DFT results

Calculations on Cs₂IPRb₂ in No. 166 with LDA yield a lowest optical phonon frequency at Γ (imaginary shown as negative) of 28.84 cm⁻¹.

With rigid-ion Morse (force field), we obtain for zinc metasilicate (ZnSiO₃) in No. 44 a lowest optical phonon frequency at Γ (imaginary shown as negative) of -25.73 cm⁻¹.

With MACE-MPA-0 (machine-learned potential), we obtain for Ag₅PdSn₂ in No. 25 a lowest optical phonon frequency at Γ (imaginary shown as negative) of 39.41 cm⁻¹.

Calculations on trigonal Se in P3221 with PET-MAD-S 1.6+D3(BJ) (machine-learned potential) (remark: doubtful: it relaxed to a cell whose proportions differ from the given one's by over 8%) yield a lowest optical phonon frequency at Γ (imaginary shown as negative) of 93.43 cm⁻¹.